{"compound": "Ti2Mo2S5Te3", "space_group": "P3m1", "method": "r2SCAN+D3(BJ)-ATM", "volume per atom [Å³/atom]": 21}
{"compound": "Zn3HgS3Te", "space_group": "P3m1", "method": "PET-MAD-S 1.6 (machine-learned potential)", "volume per atom [Å³/atom]": 23}
{"compound": "Ag3SbO4", "space_group": "P-43n", "method": "HSE06 hybrid DFT", "volume per atom [Å³/atom]": 16}
{"compound": "GaP3", "space_group": "R-3m", "method": "r2SCAN meta-GGA", "volume per atom [Å³/atom]": 18}